Calculated properties

With rev-vdW-DF2, we obtain for the band of the Si-O stretch of OH bonded to Si (mixed with the bend of OH bonded to Si; motion of the slab's own bonds; 8 modes per cell) at the reacting site after the step O-SiMe3* + AlCl3 → O-AlCl2* + SiMe3Cl (earlier: SiMe3(NMe2) binds at O-H and loses NMe2 as HNMe2) on SiO₂(101) (α-cristobalite, 4.9 single silanols/nm²) (1.6 nm² cell) (remark: such values missed their lab check in r2SCAN+rVV10; the product may have lower forms) an intensity-weighted band center in the harmonic approximation of 911 1/cm.
Calculations on gaseous Me-amd (name: the neutral radical of the N,N'-dimethylacetamidinato ligand) with G0W0@ωB97X-D3(BJ)//ωB97X-D3(BJ) (remark: not checked against measurements) yield a binding energy of occupied level 7 counted down from the HOMO, degenerate levels counted once of 13.4 eV, a binding energy of occupied level 8 counted down from the HOMO, degenerate levels counted once of 14.2 eV, a binding energy of occupied level 9 counted down from the HOMO, degenerate levels counted once of 14.4 eV, a binding energy of occupied level 10 counted down from the HOMO, degenerate levels counted once of 14.4 eV, a binding energy of occupied level 11 counted down from the HOMO, degenerate levels counted once of 15.0 eV and a binding energy of occupied level 12 counted down from the HOMO, degenerate levels counted once of 15.6 eV.
Calculations on interstitial N in Au (space group Fm-3m) (most stable site, N next to 4 Au, N taken from NH3 with release of H2) with r2SCAN+rVV10 on rescaled r2SCAN geometries (remark: the same calculation in r2SCAN missed its lab check on heats of solution) yield a heat of solution without zero-point correction of 4.78 eV and a dissolution energy with r2SCAN zero-point correction of 4.35 eV.
Calculations on N on O's site next to Si on Y's site in cubic Y2O3 (space group Ia-3) (charge +3, C1 symmetry, local vibrational mode: the highest of 5, mainly a stretch of O-N) with r²SCAN yield a kinetic energy distribution (KED) fraction for the N atom in the defect of 0.52, a fraction of the mode's kinetic energy on one O atom 1.40 Å from the defect N atom of 0.46 and a displacement angle θ relative to ⟨111⟩ (defect N) of 16 degrees.
With r2SCAN+rVV10, we obtain for antipolar Pbca-Hf₀.₅Zr₀.₅O₂ with 12.5% of the host cations replaced by terbium and 3.12% of the oxygen sites left vacant to compensate (stress-free, one quasi-random Hf14Zr14Tb4O62 cell) an average Bader charge per Tb atom of 2.20 e, an average Bader charge per Hf atom of 2.72 e, an average Bader charge per Zr atom of 2.68 e and an average Bader charge per O atom of -1.36 e.
With rev-vdW-DF2//r2SCAN+rVV10, we obtain for the ligand transfer F* + TiCl4 → Cl* + TiFCl3, which hands Cl to a top Zr atom (originally bonded to 6 F) on ZrF₄ in amorphous form (1.39 nm² cell) (remark: r2SCAN+rVV10 missed its lab check on barriers; a higher saddle may lie on the way; one site of one small amorphous model) an activation barrier relative to the adsorbed state of 0.03 eV, a transition-state energy vs. reactants at infinite separation of -0.29 eV, a reverse activation barrier relative to the adsorbed products of 0.00 eV and a max_(i<j) (Ej − Ei) along the reaction path, including desorption of 0.39 eV.
With DD-PBE0 on HSE06 geometries, we obtain for a pair made of Zn replacing Al and Li replacing Al in w-aluminium nitride (charge -1, spin 1, about Cs symmetry, nucleus: N with 2 Al at 1.86 Å, 1 Zn at 1.98 Å and 1 Li at 2.15 Å, 3.49 Å from the atom with the most spin) an a_iso(¹⁴N) of 9.97 MHz, a nitrogen-14 anisotropic hyperfine parameter (A∥ − a)/2 of 16.9 MHz, a ¹⁴N nuclear quadrupole coupling constant of 5.45 MHz and an atomic spin population (Voronoi partitioning) of 0.733 electrons.
With harmonic transition-state theory on rev-vdW-DF2, we obtain for the reaction Cu(Me-amd)* → Cu* + Me-amd* on Al-terminated θ-CuAl2(001) precovered with 2.2 Me-amd per nm² (1.83 nm² cell, Me-amd: N,N'-dimethylacetamidinate) (remark: this method missed its lab check on clean surfaces' barriers; the surface itself rearranges; it may split as it lands; the layer has a lower arrangement that the search missed; the saddle has no imaginary mode on a rigid slab; may be too fast, as any rise to the separated fragments isn't counted) a log10 of the forward rate constant in s⁻¹ at 200 °C of 12.1, a log10 of the forward rate constant in s⁻¹ at 300 °C of 12.2 and a log10 of the forward rate constant in s⁻¹ at 400 °C of 12.2.
Calculations on Ni on Zr's site in monoclinic ZrO2 (space group P21/c) (net spin 2 μB at charge +2 and 1 μB at charge +1, in a metastable form at charge +1) with HSE06 (remark: the same atoms are lower as another defect; such values missed their lab check) yield a free-to-bound emission linewidth at 0 K (electron capture in charge state +2) of 0.47 eV.
With PBEsol on r2SCAN geometries, we obtain for an added Ge atom in a-Ru₃₇Ta₃₇N₂₆ (relaxed from the largest voids, mean over sites) (remark: not checked against measurements; a learned potential made the glass) an insertion energy relative to bulk Ge of 0.66 eV.
Calculations on the etch step *InF3 + *O + HF(g) + H2O(g) → *InF3-F + *O-H + H2O(g) (HF splitting its H-F bond over InF3 and O, with H2O as the proton's relay) on In₂O₃(111) (bixbyite), fluorinated with 10.1 F atoms per nm² (at a site with one In that starts bonded to O at 2.09, O at 2.17, O at 2.29, F at 2.11, F at 2.16 and F at 2.24 Å, 1.78 nm² cell) with transition-state theory on r2SCAN+rVV10 (remark: not checked against measurements; a higher saddle may lie on the way; a lower path may exist; a surface atom is also pulled from its site; the products lie above the transition state; the surface has many forms, and lower ones may exist) yield a log10 k (k in s⁻¹, reaction from the adsorbed state, 25 °C) of -7.9, a log10 k (k in s⁻¹, reaction from the adsorbed state, 250 °C) of 1.1 and a log10 k (k in s⁻¹, reaction from the adsorbed state, 600 °C) of 5.9.
With LAK with a full core hole on r2SCAN geometries, we obtain for an O atom (neighbours Ga at 1.90 Å (which has 4 O), Zn at 2.10 Å (4 O), In at 2.22 Å (5 O), In at 2.26 Å (6 O); 2.76 Å from the defect) at an O vacancy (charge +2; the missing O was bonded to 2 In, 1 Ga and 1 Zn; nearest metals Zn at 2.2 Å, In at 2.3 Å, In at 2.3 Å, Ga at 2.9 Å and Ga at 3.2 Å) in a-InGaZnO (In:Ga:Zn = 1:3:2) (1 eV broadening, energy scale calibrated to ZnO's measured peak) (remark: such values missed their lab check; a learned potential made the glass) an O K-edge absorption threshold (taken at a cross-section of 0.25 Mb) of 531.65 eV, a centroid energy of the O K-edge absorption spectrum between 528 and 548 eV of 538.33 eV, an E_peak (O K-edge XAS, peak 1 of 3) of 534.6 eV, an O K-edge NEXAFS peak energy (2nd peak out of 3) of 538.8 eV and an energy of the 3rd of 3 peaks in the O K-edge XAS spectrum of 541.8 eV.